| formula | case | method | remark | result |
|---|---|---|---|---|
| hydroxylated α-cristobalite SiO$_{2}$(101) with 4.9 single silanols per nm² | reaction O-AlMeCl* + H2O → O-AlCl(OH)* + CH4 (co-reactant's ligand exchange; following O-H* + AlMe2Cl → O-AlMeCl* + CH4; the grafted Al is bonded to one O and one OH of the surface), slab model with a 1.63 nm² lateral cell | transition-state theory on ωB97M-V//r²SCAN+rVV10 | r2SCAN+rVV10 missed its lab check on barriers | common logarithm of the barrier-crossing frequency per free site, in s⁻¹, from the gas at 1 Torr and 200 °C -1.5; common logarithm of the barrier-crossing frequency per free site, in s⁻¹, from the gas at 1 Torr and 300 °C -1.1; common logarithm of the barrier-crossing frequency per free site, in s⁻¹, from the gas at 1 Torr and 400 °C -0.8; log10 of the rate constant in s⁻¹ from the adsorbed state at 100 °C -4.5; log10 of the rate constant in s⁻¹ from the adsorbed state at 200 °C -1.0; log10 of the rate constant in s⁻¹ from the adsorbed state at 300 °C 1.2 |
| silicon (100) surface in the 2×1 reconstruction with one chlorine atom at each end of every dimer | etch step (*Si)2CCl2 + HCl(g) → (*Si)CHCl2 + *SiCl (HCl breaking the C-Si back bond; once the site has reacted with 1 Cl2; C in place of the reacting Si atom), simulation box with 1.18 nm² in-plane area | transition-state theory on r²SCAN+rVV10 | this method missed its lab check on barriers; a lower path may exist; includes the strain of a crowded layer | log10 of the elementary-step rate per free surface site in s⁻¹ from the gas at p = 1 Torr and T = 25 °C -30.6; log10 of the elementary-step rate per free surface site in s⁻¹ from the gas at p = 1 Torr and T = 250 °C -16.2; log10 of the elementary-step rate per free surface site in s⁻¹ from the gas at p = 1 Torr and T = 600 °C -8.4; log10 of the rate constant in s⁻¹ for reaction from the adsorbed state at 25 °C -25.1; log10 of the rate constant in s⁻¹ for reaction from the adsorbed state at 250 °C -9.8 |